Simulation summary

Compound, Symmetry, System, Theory, Remark, Result
TeSe2, R-3m, "(01-18) surface, ending in Se over Te, from the bulk band edges", HSE06, -, ionization potential (IP) 5.26 eV
Cu2Ga2TeS3, No. 5, "F replacing S (F_S), site 4c at 0.25 0.28 0.75, in the growth that favours it most", r²SCAN with HSE06 band edges, -, formation energy with the Fermi level at midgap 1.38 eV
Mn2Ni4GaAl(001) surface, No. 123, terminated by a half layer of MnGa over 2 Ni, r2SCAN, -, surface energy σ 2.18 J/m^2
ZnO, P63mc, "(21-30) surface, ending in ZnO (out of Zn3O3) over Zn2O2 (out of Zn3O3) and Zn2O2", r2SCAN, -, outward displacement of the outermost Zn atoms relative to the slab centre -0.31 Å; outward displacement of the outermost O atoms relative to the slab centre -0.01 Å
YPdSn(001) surface, No. 62, terminated by Y over PdSn, r2SCAN, -, azimuthally averaged tensile surface stress 1.2 N/m
half-Heusler HfCoSb, F-43m, "Se on Sb's site, in the growth that favours it most", r²SCAN with HSE06 band edges, further charges may be stable, formation energy with the Fermi level at midgap 1.09 eV
ZrGeO4, No. 88, "neutral vacancy on the O sublattice (V_O), O-rich", r2SCAN, -, unrelaxed defect formation energy 5.26 eV; total moment difference (final − initial) 0.0 Bohr magnetons
LaAlO3, No. 63, "Mg replacing Al (Mg_Al), site 4c at 0 0.41 0.25", r²SCAN with HSE06 band edges, further charges may be stable, acceptor ionization energy (0/−) 1.29 eV; charge-state transition level (0/−) under the CBM 4.79 eV
MgO, Fm-3m, N on O's site next to N on O's site, HSE06, N_O–N_O(+4) may not be converged; N_O(+4) may not be converged, association energy (positive means attraction) for Fermi energy at the valence band edge 2.78 eV
Ti5TaC4(20-1) surface, No. 12, terminated by a half layer of Ti over Ti and 2 C, r2SCAN, -, outward displacement of the outermost Ti atoms relative to the slab centre -0.39 Å
Ga7AlO12, P-1, "Cr on Ga's site, site 2i at 0.09 0.09 0.7, in the growth that favours it most", r²SCAN with HSE06 band edges, -, E_form at the VBM (q = +3) -3.38 eV; E_form at the VBM (q = +2) -2.80 eV; E_form at the VBM (q = +1) -1.44 eV; E_form at the VBM (q = 0) 1.59 eV; E_form at the VBM (q = -1) 6.15 eV
SrCuF4, I4/mcm, "(101) surface, ending in F over Cu, from the bulk band edges", r2SCAN, -, conduction band minimum below the vacuum level 4.89 eV